{"formula": "BaLaCuO4", "sg": "I4mm, #107", "case": "neutral copper vacancy, 35-atom cell", "xc": "PBEsol+DMFT", "maximum long-time d-shell magnetic moment in the paramagnetic phase [μB]": 0.087, "max. d-shell μ_inst [μB]": 0.889}